Calculated properties

[r2SCAN on HSE06 geometries] 4H-SiC (P63mc), vacancy of Si next to interstitial F, 4H polytype, charge 0, spin 3/2, on the hexagonal site of Si, about Cs symmetry, nucleus: C with 3 Si at 1.83 to 1.84 Å, with the most spin, mean of 3 alike (remark: a state with opposed spins is lower; not HSE06's ground state; in a test radical the isotropic part was over 25% off the all-electron value): isotropic ¹³C hyperfine coupling constant = 52.6 MHz, b(¹³C) (where A∥ = a + 2b) = 22.6 MHz